Simulation summary

Dissolved Zn in OsAl (Pm-3m) (rich limits set by the pure elements or spontaneous vacancies, ignoring other compounds) was studied in optB86b-vdW on r2SCAN geometries (remark: the same calculation in r2SCAN missed its lab check; this route is in doubt), where its equilibrium activation energy of diffusion by Os vacancies, from its most stable site (Os-rich) equals 4.06 eV, its equilibrium activation energy of diffusion by Al vacancies, from its most stable site (Os-rich) equals 6.21 eV, its equilibrium activation energy of diffusion by Os vacancies, from its most stable site (Al-rich) equals 3.32 eV and its equilibrium activation energy of diffusion by Al vacancies, from its most stable site (Al-rich) equals 8.42 eV.